First-principles data

| formula | space group | system | theory | remark | result | experiment |
|---|---|---|---|---|---|---|
| K2TaBiSe6 | R3 | - | v2-sregTM | doubtful: the cells may differ in a second way, such as a distortion that only some of them made, so their differences needn't come from the stated change | DOS within ~0.2 eV of E_F 0.583 states/eV per atom | - |
| Ba2ScBiO6 | Fm-3m | - | MACE-MPA-0 (machine-learned potential) | - | shear modulus (VRH average) 73.87 GPa; Young's modulus (Voigt–Reuss–Hill average) 182.9 GPa; stiffness matrix element C11 226.3 GPa; stiffness matrix element C12 61.45 GPa; stiffness matrix element C44 68.65 GPa; Poisson's ratio (Voigt–Reuss–Hill average) 0.238 | - |
| Al5 Co2 Ta1 | No. 139 | - | BLYP | - | calculated bandgap energy 0.0 eV | - |
| Ca1 Co1 Ge2 Ru1 | No. 5 | - | r2SCAN | - | volumetric mass density 6.715 g/cm^3; mean distance to the closest neighbouring atom 2.506 Å; a-axis lattice constant 5.806 Å; lattice parameter b 17.36 Å; lattice parameter c 5.852 Å; interaxial angle β in the conventional cell 119.7 degrees | - |
| Cd1 Li2 S1 Te1 | No. 156 | under biaxial strain of +4.5% in the (0001) plane, other dimensions fixed | r2SCAN+SOC | - | hole effective mass (harmonic mean over directions) 0.325 m0 | - |
| h-boron nitride | - | uniaxially strained by +1.5% along [1-100] | r2SCAN+rVV10 | - | a-axis lattice constant 2.528 Å; lattice parameter c 6.540 Å; volumetric mass density 2.299 g/cm^3; mean distance to the closest neighbouring atom 1.449 Å; minimum first-shell coordination distance d_min of N 1.449 Å; longest N–neighbour distance in the first coordination sphere 1.461 Å | unstrained BN (graphite-like layered, P63/mmc): a = 2.49 Å; unstrained BN (graphite-like, P63/mmc): density 2.25 g/cm³ (crystal specific gravity) |
| Nb2 Ta6 Zr1 | No. 164 | - | PET-OMat-S (machine-learned potential) | without LO-TO splitting | ω_max(Γ) 178 1/cm | - |
| Nb1 Re4 Ta2 | No. 12 | - | r2SCAN | - | mean bond length between the Nb site and its 8 nearest neighbours 2.750 Å | - |
| RuIrNi4Si6 | Pmm2 | - | HISS+SOC | - | DOS within ~0.4 eV of E_F 0.165 states/eV per atom | - |
| Ti2MoRh | Fm-3m | - | HSE06 | doubtful: it includes the strain energy of another functional's geometry | heat of formation -0.6 eV atom⁻¹ | - |
| IrRhNi4Al6 | I4mm | - | r2SCAN | - | DOS within ~0.4 eV of E_F 0.431 states/eV per atom; shear modulus (VRH average) 80.99 GPa; Young's modulus (Voigt–Reuss–Hill average) 213.1 GPa; stiffness matrix element C11 334.0 GPa; stiffness matrix element C12 80.86 GPa; stiffness matrix element C13 161.1 GPa | - |
| Fe1 Sn8 | No. 189 | - | r2SCAN | - | heat of formation 0.3 eV atom⁻¹ | - |